DFT results

Calculations on Se at the O position in RbAgO2 (space group C2/c) (1 in 16) with HSE06 hybrid DFT yield an energy of substitution of 0.80 eV.

Calculations on a sheet of SnZnSSe (space group P3m1) (2 layers) with HISS (remark: doubtful) yield an ionisation energy of 5.49 eV.

Calculations on F at the N position (next to 3 Hf, 2 Ti and 1 Zr) in Hf5ZrTi2N4 (space group P1) (1 in 12) with BEEF-vdW (remark: doubtful: it includes the strain energy of another functional's geometry) yield an energy of substitution of 0.60 eV.

With PBEsol+DMFT, we obtain for MgCoO3 (space group R-3) a max. long-lived d moment (PM state) of 0.970 μB and a largest equal-time local magnetic moment of any d shell of 1.544 μB.

With HSE06 hybrid DFT, we obtain for neutral interstitial Au in Sr2Au3Zn4Al (space group P-4m2) (30-atom cell) an electronic DOS in a window of about ±0.4 eV centered on the Fermi energy of 0.370 states/eV per atom.

Calculations on Ge substituting for Ga in In3GaP2Sb2 (space group R3m) (1 in 4) with r2SCAN meta-GGA yield an electronic DOS in a window of about ±0.4 eV centered on the Fermi energy of 0.124 states/eV per atom.

With r²SCAN+SOC, we obtain for MgZr3N (space group Pmmm) an electronic DOS in a window of about ±0.4 eV centered on the Fermi energy of 0.570 states/eV per atom.

Calculations on Sc3HfPd4 (space group R-3m) with HSE06 hybrid DFT yield a theoretical VBM–CBM gap of 0.00 eV.